Calculated properties

| Formula | Space group | Method | Remark | Formation enthalpy [eV per atom] |
|---|---|---|---|---|
| rhombohedral BrClCsO8Rb | R3m | vdW-DF | - | -0.54 |
| tetragonal Al2GaN5Tl2 | I-4m2 | PET-OMat-S+D3(BJ) (machine-learned potential) | - | -0.34 |
| orthorhombic MnReTa4TiW | Pmm2 | HSE06 | - | -0.05 |
| monoclinic Al3As2BP2 | Pm | r2SCAN | - | -0.43 |
| trigonal ReS2Se4Ta2 | P3m1 | RPA@r2SCAN | - | -0.70 |
| triclinic GeP4SnZn2 | P1 | HSE06 | - | -0.25 |
| WMoAuAl5 | Pmm2 | PBEsol | - | -0.27 |
| orthorhombic AlHf3N | Cmcm | mBEEF | doubtful: it includes the strain energy of another functional's geometry | -1.00 |